Simulation summary

Ag3P11 (space group Cm), +1% biaxial strain in the (100) plane by r²SCAN → strain perpendicular to the (100) plane -0.492 %
VTi3O8 (space group C222), -2.25% biaxial strain in the (100) plane by r²SCAN → strain perpendicular to the (100) plane 1.975 %
WSr2O4 (space group I4/mmm), +3% biaxial strain in the (100) plane by r²SCAN → strain perpendicular to the (100) plane -2.557 %
SeO2 (space group Pmc2_1), -0.75% biaxial strain in the (100) plane by HSE06+D3 → strain perpendicular to the (100) plane 0.058 %
beta-cristobalite SiO2 (space group I-42d), -2.4% biaxial strain in the (100) plane by HSE (remark: doubtful: two programs disagree under PBEsol) → strain perpendicular to the (100) plane -0.613 %